Calculated properties

Within HSE, a Pb_Sb center (site 1 of 2) in a sheet of ScBiSb2Te6 (1 in every 4 substituted) (remark: doubtful) is found to have a net magnetic moment of the simulation cell (spin only) of 0.499 Bohr magnetons and a maximum local spin moment of 0.048 Bohr magnetons.

Ga8PAs7 in Cm was studied in GGA-PBE, where its effective mass of electrons equals 0.02 m₀.

In experiments on CdAl2S4 (tetragonal, I-4), the band gap is 4.2 eV (approximate). Within PBE0@PBE, CdAl2S4 in I41/amd is found to have a calculated widest gap in the density of states around E_F of 4.223 eV and a calculated E_LUMO − E_HOMO of 4.223 eV.

Within WC, a N_O center (4-fold site) in monoclinic HfO2 in P21/c (12.5% N doping) is found to have a net magnetic moment of the simulation cell (spin only) of 1 Bohr magnetons and a maximum local spin moment of 0.228 Bohr magnetons.

The (0 1 0) surface plane of FeSb2 in Pnnm (d_slab = 9.6 Å) was studied in GGA-PBEsol (remark: doubtful), where its work function equals 4.67 eV.

Within GGA-PBEsol, PtCdAl4 in C2/m is found to have an a of 7.382 Å, a lattice parameter b of 4.261 Å, a c of 7.508 Å, a crystal density of 6.182 g cm⁻³, a mean distance to the closest neighbouring atom of 2.543 Å and a Pt–neighbour distance averaged over the 8 closest atoms of 2.546 Å.

Within GGA-PBE, Li2InGaSe4 in Pm is found to have a mixing energy relative to LiInSe2 and LiGaSe2 in the R3m structure of 0.816 meV atom⁻¹.

Ta2NbC3 in Immm was studied in PET-MAD-S 1.6 (machine-learned potential) (remark: without LO-TO splitting), where its maximum zone-center phonon frequency (no LO-TO splitting) equals 590 1/cm.

A S_I center in SbSeI in Pnma (1 in every 8 substituted) was studied in PBE+D3(BJ), where its a equals 8.623 Å, its lattice parameter b equals 4.067 Å, its c equals 10.38 Å, its doped-site bond distance d_avg, averaged over the 2 nearest neighbours equals 2.572 Å and its relative change in volume per atom equals -1.400 %.

Within GGA-PBE, BaSrHfZrO6 in P2/m is found to have a crystal density of 6.713 g cm⁻³, a mean distance to the closest neighbouring atom of 2.232 Å, an a of 5.893 Å, a lattice parameter b of 4.205 Å, a c of 5.895 Å and a conventional unit cell angle β of 90.34 deg.

A Ga_As[0] center (site 3 of 3) in In2Ga2As3Sb in Pm (32-site supercell, all Δμ = 0 relative to the elemental phases) was studied in PET-OMat-S (machine-learned potential), where its formation enthalpy equals 1.33 eV.

Within LDA, a v_Al[0] center (site 1 of 2) in dhcp Al (simulation box of 48 atoms) (remark: doubtful) is found to have a D(E) averaged from about 0.4 eV below to about 0.4 eV above E_F of 0.431 states/eV per atom.